r2SCAN+rVV10 with HSE06 band edges predicts that manganese incorporated on the arsenic sublattice in As₂TeSe₂ (C2/m) (Wyckoff position 4i (0.3, 0, 0.86), at the chemical potential limit that most favours the defect) (remark: further charges may be stable) has a formation energy with Fermi level in mid gap of 0.18 eV.

r²SCAN gives MgIr (C2/m) a quadrupole coupling size (Ir) of 218 MHz and a highest NQR line (Ir) of 122 MHz.

r²SCAN gives VCu₃O₆ (Cmc2₁) (at T = 300 K) a lattice thermal conductivity of 2.3 W/(m K), an isotopically pure lattice thermal conductivity of 2.3 W/(m K), a lattice thermal conductivity in 100 nm grains of 2.0 W/(m K), a lattice thermal diffusivity of 0.91 mm²/s and a heat capacity weighted anharmonic linewidth percent of frequency of 3.7.

HSE06+SOC predicts that valence-band holes in In₂Zn₃S₆ (P3m1) has a highest power factor over relaxation time (300 K) of 5.8 ×10¹⁰ W/(m K² s), a highest power factor over relaxation time (600 K) of 12 ×10¹⁰ W/(m K² s) and a highest power factor over relaxation time (900 K) of 17 ×10¹⁰ W/(m K² s).

r2SCAN+SOC gives ZnPd₄Mn (C2/m) an orbital moments (spins along [−0.09 −0.19 1], Mn) of 0.017 μB and an orbital moments (spins along [1 0.12 0.77], Mn) of 0.014 μB.

r2SCAN+SOC predicts that MoVNbTa (F4̄3m) has a magnetic anisotropy constant of 0.021 MJ/m³ and a magnetic anisotropy energy of 0.0087 meV per magnetic atom.

r²SCAN gives Cu₄Sr₂GeP₃ (P4̄m2) an elastic constant (C44) of 37.9 GPa.

r2SCAN+rVV10 with HSE06 band edges predicts that I41/a CaWO4(001) on I23 Bi12SiO20(100) (remark: this method missed its lab check) has a conduction offset (film less substrate) of 1.49 eV.

r²SCAN gives amorphous Zr₄₈Ta₃₃Cu₁₉ (remark: a learned potential made the glass) a Young's modulus of 73.913 GPa.

r2SCAN+rVV10 gives SiO₂(110) [I4̄2d]/CuInS₂(101) [I4̄2d] a work of separation of 0.61 J/m² and an interface dipole of -0.03 eV.

r²SCAN gives Sn₃AuRh₄La₂ (P4̄m2) a quadrupole coupling size (Au) of 22.9 MHz and a highest NQR line (Au) of 11.4 MHz.

HSE06+SOC gives valence-band holes in AgLa₃O₆ (P2/m) a Seebeck coefficient at 600 K (doping 1e+18 per cm³) of 750 μV/K, a Seebeck coefficient at 600 K (doping 1e+19 per cm³) of 551 μV/K, a Seebeck coefficient at 600 K (doping 1e+20 per cm³) of 355 μV/K and a Seebeck coefficient at 600 K (doping 1e+21 per cm³) of 175 μV/K.

r2SCAN with HSE06 band edges predicts that tin incorporated on the bismuth sublattice in rooseveltite (bismuth orthoarsenate) (growth conditions giving the lowest defect formation energy) has a formation energy with Fermi level at valence band top (charge +1) of -0.83 eV.

r2SCAN+rVV10 with HSE06 band edges predicts that manganese incorporated on the indium sublattice in Al₂InAs₃ (Cc) (growth conditions giving the lowest defect formation energy) has a formation energy with Fermi level in mid gap of 0.64 eV.

r2SCAN with HSE06 band edges gives β-Ga₂O₃(100) covered by Y₂In (remark: this method failed its lab check) an electron barrier of 0.09 eV.

r2SCAN with independent particles and G0W0's gap, at long wavelengths gives rutile titanium(IV) oxide (P4₂/mnm) (geometry optimized with r2SCAN) a refractive index of 2.47 and a birefringence of 0.189. When it is measured, the refractive index is 2.584 (rutile, at 618 nm) and the size of the birefringence is 0.29 (rutile, at 589 nm, uniaxial positive).